Relaxed structures from a DFT study of a Ga vacancy near the interface of pseudomorphic Al0.25Ga0.75N on GaN(0001)

They can include metastable forms and reference structures, such as a clean host or a free molecule. Learned potentials proposed many of the starting structures, and made any amorphous part.

A periodic cell (Al20Ga139N160, charge +2, net moment 1 μB), relaxed in HSE06:
319
Lattice="12.7344 0 0 0 11.0283 0 0 0 25.7721" pbc="T T T"
N 0.002 1.841 0.716
N 3.187 1.839 0.673
N 6.37 1.842 0.716
N 9.552 1.839 0.671
N 1.593 4.594 0.716
N 4.781 4.595 0.716
N 7.958 4.594 0.716
N 11.145 4.595 0.714
N 0.001 7.352 0.67
N 3.187 7.354 0.714
N 6.37 7.351 0.669
N 9.552 7.354 0.714
N 1.595 10.109 0.717
N 4.777 10.11 0.714
N 7.963 10.109 0.712
N 11.142 10.108 0.715
Ga 1.597 0.923 1.337
Ga 4.773 0.923 1.338
Ga 7.965 0.923 1.337
Ga 11.139 0.923 1.337
Ga 0.001 3.677 1.35
Ga 3.185 3.672 1.339
Ga 9.552 3.672 1.338
Ga 1.588 6.437 1.335
Ga 4.782 6.436 1.338
Ga 7.956 6.436 1.338
Ga 11.149 6.437 1.336
Ga 0 9.185 1.337
Ga 3.185 9.191 1.348
Ga 6.369 9.186 1.334
Ga 9.552 9.191 1.349
Ga 6.369 3.677 1.353
N 1.587 0.928 3.298
N 4.77 0.928 3.3
N 7.955 0.928 3.3
N 11.136 0.927 3.297
N 3.178 3.682 3.302
N 6.362 3.682 3.312
N 9.544 3.681 3.3
N 12.728 3.682 3.305
N 1.583 6.441 3.296
N 4.771 6.439 3.3
N 7.953 6.439 3.299
N 11.14 6.44 3.295
N 3.178 9.197 3.303
N 6.363 9.195 3.294
N 9.546 9.197 3.304
N 12.728 9.194 3.297
Ga 3.176 1.844 3.929
Ga 6.363 1.844 3.932
Ga 9.547 1.845 3.93
Ga 12.727 1.845 3.93
Ga 1.583 4.603 3.927
Ga 4.769 4.602 3.931
Ga 7.955 4.602 3.931
Ga 11.137 4.603 3.927
Ga 3.175 7.359 3.923
Ga 6.362 7.361 3.925
Ga 9.548 7.359 3.926
Ga 12.727 7.359 3.931
Ga 1.584 10.117 3.926
Ga 4.77 10.116 3.923
Ga 7.954 10.116 3.925
Ga 11.139 10.118 3.928
N 3.169 1.849 5.892
N 6.358 1.851 5.907
N 9.541 1.851 5.894
N 12.72 1.853 5.896
N 1.573 4.607 5.893
N 4.763 4.606 5.904
N 7.947 4.607 5.903
N 11.129 4.607 5.891
N 3.167 7.365 5.887
N 6.356 7.368 5.887
N 9.544 7.365 5.888
N 12.72 7.364 5.893
N 1.578 10.122 5.889
N 4.763 10.121 5.886
N 7.95 10.123 5.889
N 11.133 10.126 5.891
Ga 1.574 0.93 6.516
Ga 4.757 0.927 6.507
Ga 7.958 0.928 6.515
Ga 11.13 0.933 6.526
Ga 3.159 3.686 6.508
Ga 6.356 3.691 6.521
Ga 9.545 3.687 6.514
Ga 12.715 3.69 6.526
Ga 1.576 6.446 6.516
Ga 11.131 6.442 6.523
Ga 4.76 6.455 6.503
Ga 7.95 6.455 6.506
Ga 3.168 9.204 6.511
Ga 6.356 9.207 6.511
Ga 9.543 9.203 6.514
Ga 12.721 9.203 6.517
N 1.569 0.938 8.482
N 4.751 0.932 8.479
N 7.958 0.933 8.491
N 11.119 0.944 8.496
N 3.146 3.69 8.48
N 6.349 3.697 8.537
N 9.536 3.692 8.485
N 12.701 3.696 8.501
N 1.57 6.449 8.482
N 11.125 6.438 8.49
N 4.752 6.463 8.47
N 7.945 6.466 8.469
N 3.163 9.211 8.479
N 6.352 9.214 8.473
N 9.54 9.21 8.478
N 12.715 9.207 8.481
Ga 4.714 4.637 9.049
Ga 6.353 1.815 9.059
Ga 3.157 1.851 9.101
Ga 9.539 1.867 9.133
Ga 12.714 1.855 9.118
Ga 1.554 4.617 9.111
Ga 7.98 4.648 9.07
Ga 11.111 4.61 9.142
Ga 3.154 7.377 9.099
Ga 6.351 7.378 9.096
Ga 9.543 7.375 9.111
Ga 12.711 7.37 9.108
Ga 1.568 10.128 9.105
Ga 4.758 10.119 9.102
Ga 7.949 10.115 9.106
Ga 11.128 10.131 9.111
N 6.335 7.379 11.043
N 6.355 1.845 11.086
N 3.165 1.86 11.07
N 9.523 1.892 11.122
N 12.714 1.86 11.084
N 1.551 4.614 11.083
N 4.724 4.627 11.074
N 11.065 4.599 11.137
N 7.938 4.651 11.079
N 3.155 7.372 11.066
N 9.541 7.372 11.056
N 12.709 7.369 11.07
N 1.569 10.135 11.069
N 4.761 10.138 11.07
N 7.942 10.125 11.071
N 11.129 10.143 11.073
Ga 6.345 3.711 11.257
Ga 1.568 0.938 11.707
Ga 4.744 0.936 11.691
Ga 7.962 0.917 11.7
Ga 11.126 0.944 11.718
Ga 3.133 3.687 11.686
Ga 12.684 3.693 11.71
Ga 1.561 6.459 11.701
Ga 4.758 6.484 11.675
Ga 11.116 6.458 11.717
Ga 3.16 9.217 11.676
Ga 6.349 9.205 11.703
Ga 9.546 9.202 11.693
Ga 12.714 9.209 11.703
Ga 9.454 3.718 11.794
Ga 7.935 6.504 11.767
N 4.784 6.49 13.643
N 7.918 6.641 13.624
N 3.165 9.229 13.632
N 9.586 9.228 13.637
N 8.004 0.911 13.665
N 1.619 0.969 13.673
N 4.754 0.994 13.665
N 11.104 0.974 13.681
N 3.157 3.663 13.661
N 12.655 3.695 13.666
N 1.549 6.468 13.669
N 11.166 6.465 13.677
N 0 9.177 13.668
N 6.327 9.202 13.667
N 9.346 3.687 13.937
Al 6.394 7.37 14.245
Al 9.542 1.785 14.342
Al 3.173 1.857 14.29
Ga 12.724 1.858 14.307
Ga 1.503 4.622 14.293
Ga 3.138 7.416 14.284
Ga 9.522 7.359 14.251
Al 12.719 7.376 14.276
Ga 7.977 10.037 14.28
Ga 1.575 10.137 14.291
Ga 4.749 10.103 14.293
Ga 11.15 10.126 14.294
Ga 6.41 1.556 14.392
Ga 11.091 4.657 14.359
Ga 4.476 4.802 14.377
N 8.08 3.974 14.576
N 8.066 4.366 15.949
N 6.379 7.33 16.144
N 3.201 1.831 16.171
N 6.381 1.821 16.247
N 9.587 1.771 16.208
N 1.592 4.571 16.239
N 4.847 4.562 16.201
N 0.022 7.345 16.168
N 3.202 7.378 16.233
N 9.587 7.375 16.22
N 1.637 10.088 16.242
N 4.753 10.081 16.241
N 8.003 10.066 16.234
N 11.136 10.073 16.246
N 0.019 1.867 16.256
N 11.221 4.575 16.282
Ga 7.995 6.425 16.717
Al 6.41 3.631 16.768
Ga 6.383 9.164 16.849
Al 9.574 9.17 16.844
Ga 1.609 0.91 16.865
Ga 4.752 0.894 16.882
Ga 8.011 0.872 16.894
Ga 11.18 0.882 16.881
Ga 3.19 3.641 16.872
Ga 9.657 3.597 16.865
Al 0.038 3.664 16.87
Ga 1.598 6.435 16.86
Ga 11.176 6.441 16.866
Ga 4.809 6.457 16.862
Ga 0.02 9.169 16.86
Al 3.19 9.183 16.854
N 0.029 3.662 18.749
N 6.408 3.667 18.653
N 7.946 6.399 18.699
N 3.202 9.178 18.736
N 9.565 9.172 18.73
N 1.646 0.927 18.809
N 4.763 0.925 18.812
N 8.009 0.917 18.818
N 11.136 0.918 18.821
N 3.213 3.627 18.801
N 9.575 3.618 18.791
N 1.58 6.44 18.805
N 4.824 6.434 18.79
N 11.197 6.441 18.808
N 0.02 9.14 18.808
N 6.385 9.132 18.793
Ga 0.023 1.832 19.433
Al 3.201 1.824 19.426
Ga 6.39 1.84 19.407
Al 9.575 1.816 19.424
Ga 1.608 4.584 19.429
Ga 4.818 4.575 19.399
Ga 7.978 4.573 19.397
Ga 11.177 4.582 19.42
Al 0.02 7.343 19.422
Ga 3.2 7.349 19.422
Al 6.398 7.323 19.38
Ga 9.56 7.334 19.389
Ga 1.616 10.093 19.425
Ga 4.788 10.084 19.423
Ga 7.983 10.078 19.424
Ga 11.153 10.082 19.426
N 3.2 1.829 21.303
N 9.566 1.828 21.301
N 4.832 4.563 21.347
N 7.941 4.564 21.344
N 0.016 7.342 21.302
N 6.391 7.334 21.268
N 9.556 7.373 21.345
N 0.016 1.865 21.378
N 6.383 1.872 21.354
N 1.579 4.567 21.372
N 11.189 4.565 21.366
N 3.203 7.379 21.367
N 1.639 10.081 21.372
N 4.76 10.079 21.368
N 8.004 10.079 21.368
N 11.123 10.076 21.373
Ga 1.615 0.914 21.987
Ga 4.785 0.915 21.977
Ga 7.979 0.914 21.976
Ga 11.149 0.911 21.983
Al 0.016 3.667 21.983
Ga 3.204 3.659 21.979
Al 6.385 3.667 21.975
Ga 9.565 3.657 21.977
Ga 1.6 6.429 21.983
Ga 4.805 6.426 21.967
Ga 7.966 6.424 21.972
Ga 11.161 6.429 21.973
Ga 0.014 9.171 21.983
Al 3.198 9.181 21.982
Ga 6.382 9.163 21.973
Al 9.562 9.174 21.974
N 1.636 0.934 23.935
N 4.752 0.934 23.928
N 8 0.933 23.927
N 11.116 0.933 23.933
N 3.196 3.633 23.929
N 9.557 3.632 23.927
N 0.009 3.672 23.87
N 6.378 3.672 23.863
N 1.567 6.448 23.932
N 4.821 6.446 23.92
N 7.933 6.445 23.922
N 11.183 6.449 23.925
N 0.009 9.146 23.933
N 6.375 9.141 23.924
N 3.193 9.185 23.869
N 9.558 9.181 23.864
Ga 0.008 1.839 24.538
Al 3.194 1.835 24.546
Ga 6.376 1.839 24.536
Al 9.557 1.834 24.544
Ga 1.597 4.588 24.537
Ga 4.791 4.589 24.536
Ga 7.963 4.588 24.537
Ga 11.154 4.589 24.535
Al 0.007 7.348 24.544
Al 6.376 7.345 24.543
Ga 3.194 7.352 24.534
Ga 9.557 7.351 24.535
Ga 1.605 10.102 24.538
Ga 4.78 10.102 24.534
Ga 7.971 10.1 24.532
Ga 11.144 10.101 24.535

A periodic cell (Al20Ga139N160, charge +1), relaxed in HSE06:
319
Lattice="12.7344 0 0 0 11.0283 0 0 0 25.7721" pbc="T T T"
N -0.001 1.84 0.716
N 3.183 1.838 0.672
N 6.366 1.841 0.716
N 9.55 1.838 0.672
N 1.589 4.594 0.716
N 4.777 4.594 0.716
N 7.956 4.594 0.717
N 11.143 4.594 0.716
N -0.001 7.352 0.672
N 3.183 7.354 0.716
N 6.367 7.352 0.672
N 9.55 7.354 0.716
N 1.593 10.108 0.716
N 4.773 10.108 0.717
N 7.96 10.108 0.717
N 11.14 10.108 0.716
Ga 1.596 0.922 1.338
Ga 4.769 0.922 1.339
Ga 7.963 0.922 1.339
Ga 11.137 0.922 1.338
Ga 3.183 3.671 1.339
Ga 9.55 3.671 1.339
Ga 1.586 6.436 1.338
Ga 4.779 6.436 1.339
Ga 7.953 6.436 1.339
Ga 11.146 6.436 1.339
Ga -0.001 9.185 1.338
Ga 6.366 9.185 1.339
Ga -0.001 3.676 1.351
Ga 6.366 3.676 1.352
Ga 3.182 9.191 1.351
Ga 9.55 9.19 1.351
N 1.593 0.92 3.295
N 4.773 0.92 3.296
N 7.96 0.921 3.296
N 11.14 0.92 3.295
N 0 3.676 3.303
N 3.183 3.674 3.295
N 6.367 3.676 3.304
N 9.55 3.674 3.296
N 1.59 6.435 3.294
N 4.777 6.434 3.296
N 7.957 6.434 3.296
N 11.144 6.434 3.296
N 0 9.189 3.295
N 3.183 9.191 3.303
N 6.366 9.188 3.295
N 9.551 9.19 3.303
Ga 0 1.837 3.928
Ga 3.183 1.838 3.931
Ga 6.366 1.837 3.928
Ga 9.551 1.838 3.931
Ga 1.593 4.596 3.928
Ga 4.774 4.596 3.928
Ga 7.96 4.596 3.929
Ga 11.142 4.596 3.928
Ga 0 7.353 3.93
Ga 3.183 7.352 3.928
Ga 6.367 7.353 3.931
Ga 9.55 7.352 3.928
Ga 1.591 10.11 3.929
Ga 4.775 10.11 3.928
Ga 7.958 10.11 3.926
Ga 11.144 10.11 3.927
N 0.001 1.838 5.886
N 3.183 1.838 5.888
N 6.367 1.838 5.888
N 9.552 1.838 5.889
N 1.593 4.596 5.886
N 4.775 4.595 5.888
N 7.96 4.596 5.889
N 11.143 4.595 5.887
N 0.002 7.354 5.887
N 3.183 7.353 5.886
N 6.367 7.353 5.889
N 9.551 7.353 5.887
N 1.592 10.11 5.887
N 4.775 10.11 5.886
N 7.959 10.109 5.885
N 11.144 10.11 5.886
Ga 1.592 0.919 6.518
Ga 4.774 0.919 6.516
Ga 7.959 0.918 6.513
Ga 11.145 0.918 6.515
Ga 0.002 3.676 6.514
Ga 3.183 3.676 6.516
Ga 6.367 3.676 6.516
Ga 9.552 3.676 6.515
Ga 1.593 6.434 6.517
Ga 4.773 6.434 6.513
Ga 7.96 6.434 6.515
Ga 11.145 6.435 6.512
Ga 0.001 9.191 6.517
Ga 3.183 9.191 6.517
Ga 6.367 9.193 6.515
Ga 9.551 9.193 6.514
N 1.593 0.92 8.478
N 4.774 0.919 8.476
N 7.959 0.916 8.472
N 11.146 0.918 8.474
N 0.004 3.675 8.476
N 3.183 3.676 8.475
N 6.368 3.676 8.483
N 9.552 3.676 8.48
N 1.593 6.434 8.477
N 4.772 6.435 8.472
N 7.96 6.435 8.48
N 11.146 6.436 8.471
N 0.002 9.191 8.477
N 3.183 9.191 8.479
N 6.367 9.194 8.475
N 9.552 9.194 8.476
Ga 0.002 1.837 9.107
Ga 3.183 1.839 9.106
Ga 6.367 1.83 9.098
Ga 9.553 1.83 9.094
Ga 1.594 4.597 9.106
Ga 4.769 4.6 9.098
Ga 7.962 4.597 9.093
Ga 11.15 4.6 9.095
Ga 0.003 7.354 9.104
Ga 3.182 7.353 9.107
Ga 6.361 7.357 9.094
Ga 9.558 7.356 9.095
Ga 1.591 10.112 9.108
Ga 4.775 10.111 9.106
Ga 7.958 10.108 9.106
Ga 11.146 10.11 9.105
N 0 1.837 11.07
N 3.186 1.841 11.066
N 6.371 1.829 11.061
N 9.55 1.829 11.052
N 1.596 4.599 11.069
N 4.771 4.603 11.061
N 7.965 4.598 11.084
N 11.148 4.602 11.056
N 0.003 7.354 11.064
N 3.184 7.352 11.07
N 6.361 7.355 11.053
N 9.56 7.352 11.057
N 1.59 10.114 11.07
N 4.777 10.112 11.069
N 7.957 10.107 11.071
N 11.147 10.11 11.068
Ga 6.367 3.675 11.642
Ga 1.595 0.922 11.704
Ga 4.773 0.92 11.7
Ga 7.962 0.916 11.697
Ga 11.144 0.917 11.698
Ga 0.004 3.677 11.687
Ga 3.184 3.676 11.7
Ga 9.56 3.67 11.651
Ga 1.591 6.436 11.701
Ga 4.774 6.438 11.698
Ga 7.959 6.442 11.653
Ga 11.149 6.437 11.694
Ga 0.003 9.19 11.701
Ga 3.182 9.193 11.691
Ga 6.363 9.19 11.698
Ga 9.555 9.191 11.687
N 9.773 3.51 13.585
N 6.164 3.557 13.574
N 0.01 3.675 13.641
N 7.928 6.708 13.589
N 3.178 9.191 13.644
N 9.558 9.199 13.643
N 1.624 0.939 13.669
N 4.74 0.932 13.668
N 7.989 0.925 13.67
N 11.124 0.924 13.666
N 3.178 3.645 13.668
N 1.561 6.45 13.668
N 4.795 6.457 13.67
N 11.181 6.455 13.666
N 0.005 9.154 13.667
N 6.356 9.169 13.667
Ga 0.005 1.839 14.287
Al 3.181 1.841 14.274
Ga 6.374 1.782 14.313
Al 9.555 1.765 14.297
Ga 1.59 4.6 14.289
Ga 4.733 4.63 14.314
Ga 11.189 4.625 14.307
Al 0.011 7.358 14.274
Ga 3.167 7.363 14.29
Al 6.305 7.389 14.299
Ga 9.602 7.377 14.308
Ga 1.593 10.113 14.287
Ga 4.756 10.111 14.289
Ga 7.959 10.093 14.29
Ga 11.157 10.102 14.289
N 3.181 1.839 16.169
N 9.547 1.827 16.175
N 12.732 1.874 16.243
N 1.558 4.58 16.244
N 11.177 4.582 16.247
N 3.18 7.386 16.245
N 6.355 7.355 16.177
N 9.557 7.391 16.248
N 12.732 7.351 16.169
N 1.62 10.092 16.243
N 4.739 10.09 16.245
N 7.987 10.089 16.246
N 11.114 10.09 16.244
N 6.363 1.861 16.252
N 4.793 4.581 16.252
N 7.922 4.577 16.484
Ga 1.596 0.921 16.854
Ga 4.752 0.914 16.86
Ga 7.963 0.916 16.87
Ga 11.145 0.915 16.86
Al 6.307 3.643 16.869
Ga 9.593 3.641 16.86
Al 0.006 3.673 16.853
Ga 3.167 3.664 16.86
Ga 1.581 6.438 16.857
Ga 4.771 6.44 16.871
Ga 11.155 6.441 16.868
Ga 7.949 6.49 16.863
Ga 0.002 9.181 16.856
Al 3.177 9.189 16.852
Ga 6.359 9.193 16.862
Al 9.553 9.198 16.854
N 6.356 3.67 18.75
N 12.732 3.676 18.739
N 3.18 9.19 18.74
N 9.549 9.191 18.741
N 1.622 0.938 18.806
N 4.739 0.936 18.81
N 7.989 0.935 18.815
N 11.109 0.936 18.809
N 3.179 3.638 18.81
N 9.553 3.635 18.812
N 1.556 6.451 18.809
N 4.804 6.452 18.816
N 7.924 6.458 18.814
N 11.173 6.452 18.814
N 6.363 9.154 18.811
N 12.732 9.152 18.808
Ga -0.001 1.845 19.42
Al 3.179 1.837 19.419
Ga 6.363 1.837 19.429
Al 9.55 1.832 19.422
Ga 1.581 4.592 19.422
Ga 4.771 4.594 19.429
Ga 7.949 4.59 19.418
Ga 11.153 4.592 19.425
Al 0 7.353 19.42
Ga 3.177 7.362 19.423
Al 6.36 7.356 19.424
Ga 9.553 7.364 19.426
Ga 1.596 10.106 19.419
Ga 4.762 10.104 19.423
Ga 7.964 10.102 19.425
Ga 11.136 10.104 19.422
N 3.182 1.838 21.304
N 9.549 1.837 21.305
N 6.365 7.352 21.306
N 12.733 7.352 21.304
N 6.365 1.874 21.376
N 12.732 1.875 21.372
N 1.557 4.576 21.373
N 4.804 4.577 21.376
N 7.925 4.576 21.369
N 11.173 4.576 21.374
N 3.181 7.389 21.374
N 9.549 7.389 21.375
N 1.622 10.091 21.372
N 4.741 10.09 21.374
N 7.989 10.09 21.375
N 11.108 10.09 21.373
Ga 1.597 0.923 21.981
Ga 4.764 0.923 21.983
Ga 7.965 0.922 21.984
Ga 11.134 0.923 21.982
Ga 3.18 3.666 21.983
Al 6.365 3.676 21.982
Ga 9.549 3.667 21.982
Al 12.733 3.675 21.983
Ga 1.582 6.437 21.983
Ga 4.78 6.438 21.984
Ga 7.949 6.437 21.982
Ga 11.149 6.438 21.983
Al 3.18 9.19 21.982
Ga 6.364 9.182 21.984
Al 9.549 9.19 21.984
Ga 12.733 9.181 21.981
N 1.624 0.939 23.933
N 4.739 0.939 23.934
N 7.992 0.939 23.935
N 11.107 0.939 23.933
N 3.182 3.636 23.934
N 9.549 3.637 23.933
N 6.366 3.676 23.871
N 12.733 3.676 23.872
N 1.556 6.453 23.934
N 4.808 6.453 23.934
N 7.923 6.452 23.933
N 11.175 6.453 23.934
N 3.182 9.19 23.872
N 6.365 9.151 23.935
N 9.549 9.19 23.872
N 12.733 9.151 23.933
Al 3.182 1.838 24.547
Ga 6.366 1.843 24.538
Al 9.55 1.838 24.547
Ga 12.733 1.843 24.538
Ga 1.585 4.592 24.538
Ga 4.778 4.592 24.538
Ga 7.953 4.592 24.538
Ga 11.145 4.592 24.538
Ga 3.182 7.357 24.538
Al 6.366 7.352 24.547
Ga 9.549 7.357 24.538
Al 12.733 7.352 24.547
Ga 1.595 10.107 24.538
Ga 4.769 10.106 24.539
Ga 7.962 10.106 24.539
Ga 11.137 10.107 24.538

A periodic cell (Al20Ga139N160, charge +1, net moment 4 μB), relaxed in HSE06:
319
Lattice="12.7344 0 0 0 11.0283 0 0 0 25.7721" pbc="T T T"
N 0 1.841 0.716
N 3.184 1.838 0.672
N 6.367 1.841 0.716
N 9.551 1.839 0.672
N 1.59 4.594 0.716
N 4.777 4.594 0.716
N 7.957 4.594 0.717
N 11.144 4.594 0.716
N 0 7.353 0.672
N 3.184 7.355 0.716
N 6.367 7.352 0.672
N 9.551 7.354 0.716
N 1.594 10.109 0.716
N 4.773 10.109 0.717
N 7.961 10.109 0.717
N 11.141 10.109 0.716
Ga 1.597 0.922 1.338
Ga 4.77 0.922 1.339
Ga 7.964 0.923 1.339
Ga 11.138 0.922 1.339
Ga 3.184 3.671 1.339
Ga 9.551 3.671 1.339
Ga 1.587 6.436 1.338
Ga 4.78 6.436 1.339
Ga 7.954 6.436 1.339
Ga 11.147 6.436 1.339
Ga 0 9.185 1.338
Ga 6.367 9.185 1.339
Ga 0 3.676 1.351
Ga 6.367 3.676 1.352
Ga 3.183 9.191 1.351
Ga 9.551 9.191 1.351
N 1.594 0.92 3.295
N 4.774 0.921 3.296
N 7.961 0.921 3.296
N 11.141 0.921 3.295
N 0 3.677 3.303
N 3.184 3.675 3.295
N 6.368 3.677 3.304
N 9.551 3.675 3.296
N 1.59 6.435 3.294
N 4.777 6.435 3.296
N 7.957 6.434 3.296
N 11.145 6.435 3.296
N 0.001 9.189 3.295
N 3.184 9.191 3.303
N 6.367 9.188 3.295
N 9.551 9.191 3.303
Ga 0.001 1.837 3.928
Ga 3.184 1.838 3.931
Ga 6.367 1.838 3.928
Ga 9.552 1.839 3.931
Ga 1.593 4.597 3.928
Ga 4.775 4.596 3.928
Ga 7.96 4.596 3.929
Ga 11.142 4.596 3.928
Ga 0.001 7.353 3.93
Ga 3.183 7.352 3.927
Ga 6.367 7.353 3.931
Ga 9.551 7.352 3.928
Ga 1.591 10.111 3.929
Ga 4.776 10.11 3.928
Ga 7.958 10.11 3.926
Ga 11.145 10.11 3.927
N 0.002 1.838 5.886
N 3.184 1.839 5.888
N 6.367 1.839 5.888
N 9.552 1.839 5.889
N 1.593 4.597 5.886
N 4.776 4.596 5.888
N 7.96 4.596 5.89
N 11.143 4.595 5.887
N 0.002 7.354 5.887
N 3.183 7.354 5.885
N 6.368 7.353 5.889
N 9.551 7.353 5.887
N 1.592 10.111 5.887
N 4.776 10.11 5.886
N 7.959 10.11 5.884
N 11.145 10.11 5.886
Ga 1.592 0.919 6.518
Ga 4.774 0.919 6.516
Ga 7.959 0.918 6.513
Ga 11.146 0.919 6.515
Ga 0.003 3.676 6.514
Ga 3.183 3.676 6.515
Ga 6.367 3.676 6.516
Ga 9.553 3.677 6.515
Ga 1.593 6.434 6.517
Ga 4.774 6.435 6.513
Ga 7.96 6.435 6.515
Ga 11.145 6.435 6.512
Ga 0.002 9.192 6.517
Ga 3.183 9.191 6.517
Ga 6.367 9.193 6.515
Ga 9.552 9.193 6.514
N 1.593 0.92 8.478
N 4.774 0.919 8.475
N 7.96 0.916 8.472
N 11.147 0.918 8.474
N 0.004 3.675 8.476
N 3.183 3.676 8.475
N 6.368 3.677 8.484
N 9.553 3.676 8.48
N 1.593 6.434 8.476
N 4.772 6.436 8.471
N 7.96 6.435 8.48
N 11.147 6.436 8.471
N 0.002 9.191 8.476
N 3.183 9.191 8.479
N 6.367 9.194 8.474
N 9.552 9.194 8.476
Ga 0.002 1.837 9.107
Ga 3.184 1.839 9.105
Ga 6.368 1.83 9.097
Ga 9.553 1.83 9.094
Ga 1.594 4.597 9.106
Ga 4.769 4.6 9.097
Ga 7.962 4.597 9.093
Ga 11.15 4.6 9.095
Ga 0.003 7.354 9.104
Ga 3.182 7.353 9.107
Ga 6.361 7.357 9.093
Ga 9.559 7.356 9.095
Ga 1.592 10.112 9.108
Ga 4.775 10.111 9.106
Ga 7.959 10.108 9.106
Ga 11.147 10.11 9.105
N 0.001 1.837 11.07
N 3.186 1.841 11.066
N 6.371 1.828 11.059
N 9.551 1.829 11.052
N 1.596 4.599 11.068
N 4.77 4.603 11.059
N 7.965 4.598 11.086
N 11.148 4.603 11.056
N 0.003 7.354 11.064
N 3.183 7.352 11.07
N 6.36 7.356 11.052
N 9.56 7.353 11.056
N 1.59 10.114 11.07
N 4.776 10.112 11.069
N 7.957 10.107 11.071
N 11.148 10.11 11.068
Ga 6.364 3.674 11.639
Ga 1.595 0.922 11.704
Ga 4.773 0.92 11.699
Ga 7.963 0.916 11.697
Ga 11.145 0.917 11.698
Ga 0.004 3.677 11.687
Ga 3.183 3.677 11.699
Ga 9.561 3.67 11.651
Ga 1.591 6.436 11.701
Ga 4.774 6.438 11.697
Ga 7.959 6.445 11.651
Ga 11.149 6.437 11.693
Ga 0.003 9.19 11.701
Ga 3.182 9.193 11.69
Ga 6.363 9.191 11.698
Ga 9.555 9.192 11.686
N 9.781 3.506 13.584
N 6.155 3.554 13.568
N 0.011 3.674 13.641
N 7.927 6.717 13.585
N 3.179 9.191 13.643
N 9.558 9.2 13.643
N 1.624 0.939 13.669
N 4.739 0.933 13.667
N 7.99 0.926 13.67
N 11.127 0.922 13.666
N 3.176 3.645 13.667
N 1.561 6.45 13.668
N 4.795 6.457 13.669
N 11.181 6.455 13.666
N 0.006 9.154 13.667
N 6.355 9.172 13.667
Ga 0.006 1.839 14.287
Al 3.181 1.841 14.274
Ga 6.373 1.783 14.313
Al 9.558 1.763 14.297
Ga 1.591 4.6 14.289
Ga 4.732 4.63 14.313
Ga 11.192 4.625 14.307
Al 0.011 7.358 14.274
Ga 3.168 7.363 14.289
Al 6.304 7.392 14.297
Ga 9.602 7.377 14.307
Ga 1.593 10.113 14.287
Ga 4.756 10.112 14.29
Ga 7.959 10.094 14.29
Ga 11.158 10.101 14.289
N 3.182 1.839 16.169
N 9.549 1.826 16.176
N 12.733 1.874 16.244
N 1.559 4.58 16.244
N 11.178 4.582 16.248
N 3.181 7.386 16.245
N 6.356 7.355 16.176
N 9.557 7.39 16.248
N 12.733 7.351 16.169
N 1.621 10.092 16.243
N 4.739 10.09 16.245
N 7.987 10.089 16.246
N 11.115 10.089 16.244
N 6.364 1.861 16.251
N 4.795 4.581 16.251
N 7.925 4.575 16.492
Ga 1.597 0.921 16.853
Ga 4.753 0.914 16.86
Ga 7.964 0.916 16.87
Ga 11.146 0.914 16.86
Al 6.309 3.643 16.871
Ga 9.595 3.64 16.863
Al 0.007 3.673 16.853
Ga 3.168 3.664 16.86
Ga 1.582 6.438 16.857
Ga 4.772 6.44 16.87
Ga 11.156 6.441 16.868
Ga 7.95 6.49 16.864
Ga 0.003 9.18 16.856
Al 3.177 9.189 16.851
Ga 6.36 9.193 16.862
Al 9.554 9.198 16.854
N -0.001 3.676 18.74
N 3.181 9.19 18.74
N 9.55 9.19 18.741
N 1.623 0.938 18.806
N 4.74 0.936 18.81
N 7.99 0.936 18.815
N 11.11 0.936 18.809
N 3.18 3.638 18.81
N 9.555 3.634 18.814
N 6.356 3.67 18.752
N 1.557 6.451 18.809
N 4.805 6.452 18.815
N 7.925 6.459 18.815
N 11.174 6.452 18.814
N -0.001 9.152 18.808
N 6.364 9.154 18.81
Ga 0 1.845 19.421
Al 3.18 1.837 19.419
Ga 6.364 1.837 19.429
Al 9.552 1.831 19.424
Ga 1.582 4.592 19.422
Ga 4.772 4.594 19.429
Ga 7.95 4.59 19.419
Ga 11.154 4.592 19.426
Al 0.001 7.353 19.42
Ga 3.178 7.362 19.423
Al 6.361 7.356 19.424
Ga 9.554 7.364 19.427
Ga 1.597 10.106 19.419
Ga 4.763 10.104 19.423
Ga 7.965 10.102 19.425
Ga 11.137 10.104 19.422
N 3.183 1.838 21.304
N 9.55 1.837 21.306
N -0.001 7.352 21.304
N 6.366 7.352 21.306
N -0.001 1.875 21.372
N 6.366 1.874 21.377
N 1.558 4.576 21.373
N 4.805 4.577 21.377
N 7.926 4.576 21.369
N 11.174 4.576 21.375
N 3.182 7.39 21.374
N 9.55 7.389 21.375
N 1.623 10.091 21.372
N 4.742 10.09 21.374
N 7.99 10.09 21.375
N 11.109 10.09 21.373
Ga 1.598 0.923 21.981
Ga 4.765 0.923 21.984
Ga 7.966 0.922 21.984
Ga 11.135 0.923 21.982
Al -0.001 3.675 21.983
Ga 3.181 3.666 21.983
Al 6.366 3.676 21.982
Ga 9.55 3.667 21.982
Ga 1.583 6.437 21.983
Ga 4.781 6.439 21.984
Ga 7.95 6.437 21.982
Ga 11.15 6.438 21.983
Ga 0 9.181 21.982
Al 3.182 9.19 21.982
Ga 6.365 9.182 21.984
Al 9.55 9.191 21.984
N 1.625 0.939 23.933
N 4.74 0.939 23.934
N 7.993 0.939 23.935
N 11.108 0.939 23.934
N 3.183 3.636 23.934
N 9.55 3.637 23.933
N -0.001 3.676 23.872
N 6.367 3.676 23.871
N 1.557 6.453 23.934
N 4.809 6.453 23.935
N 7.924 6.452 23.933
N 11.176 6.453 23.934
N -0.001 9.151 23.933
N 3.183 9.19 23.872
N 6.366 9.151 23.935
N 9.55 9.19 23.872
Ga 0 1.843 24.538
Al 3.183 1.838 24.547
Ga 6.367 1.843 24.538
Al 9.551 1.838 24.547
Ga 1.587 4.593 24.538
Ga 4.779 4.593 24.538
Ga 7.954 4.593 24.538
Ga 11.146 4.592 24.538
Al 0 7.353 24.547
Ga 3.183 7.358 24.538
Al 6.367 7.352 24.547
Ga 9.55 7.357 24.538
Ga 1.596 10.107 24.538
Ga 4.77 10.107 24.539
Ga 7.963 10.107 24.539
Ga 11.138 10.107 24.538
